[r2SCAN] c-BN (001) with a NiGe overlayer: energy per unit interface area = 4.47 J m⁻²
[r2SCAN] VNi2Ga on ZnSe(001): energy per unit interface area = 0.62 J m⁻²
[r2SCAN] InAlAs2 (110) with a CoSi2 overlayer: energy per unit interface area = 1.53 J m⁻²
[r2SCAN] diamond (111) with a ScAs overlayer: energy per unit interface area = 3.27 J m⁻²
[r2SCAN] AlN (000-1) with a TaNi2Ga overlayer: energy per unit interface area = 2.23 J m⁻²
[r2SCAN] Si (110) with a C49-TiSi2 overlayer, with Ba segregated at the interface: energy per unit interface area = 1.15 J m⁻²
[r2SCAN] GaN (000-1) with a TaNi2 overlayer: energy per unit interface area = 1.20 J m⁻²
[r2SCAN] 4H-SiC (0001) with an YIr2 overlayer: energy per unit interface area = 1.82 J m⁻²
[r2SCAN] Os on ZnO(000-1): energy per unit interface area = 3.05 J m⁻²
[r2SCAN] Ge (100) with a CuAl2 overlayer: energy per unit interface area = 0.82 J m⁻²
[r2SCAN] Ge (110) with a NiSb overlayer: energy per unit interface area = 0.87 J m⁻²
[r2SCAN] Pb on GaSb(001): energy per unit interface area = 0.42 J m⁻²
[r2SCAN] ScP on SiGe(110): energy per unit interface area = 0.94 J m⁻²
[r2SCAN] 3C-SiC (100) with a Sn overlayer: energy per unit interface area = 1.60 J m⁻²
[r2SCAN] MgGa2 on F-terminated diamond(111): energy per unit interface area = -4.75 J m⁻²
[r2SCAN] Mo8P5 on Ge(110): energy per unit interface area = 1.17 J m⁻²
[r2SCAN] 4H-SiC (0001) with a FeCo2Si overlayer: energy per unit interface area = 3.48 J m⁻²
[r2SCAN] AlGaN2 (000-1) with a TaC overlayer: energy per unit interface area = -0.51 J m⁻²
[r2SCAN] 6H-SiC (0001) with a TaNi2Ga overlayer: energy per unit interface area = 1.61 J m⁻²
[r2SCAN] ZnO (10-10) with a Ta5As4 overlayer: energy per unit interface area = 0.05 J m⁻²
[r2SCAN] InP (100) with a ScAu overlayer: energy per unit interface area = -0.27 J m⁻²
[r2SCAN] c-BN (001) with a TiCu overlayer: energy per unit interface area = 2.63 J m⁻²
[r2SCAN] ZnO (0001) with a PdPb2 overlayer: energy per unit interface area = 1.03 J m⁻²
[r2SCAN] ZnO (0001) with a TaPd2 overlayer: energy per unit interface area = -0.86 J m⁻²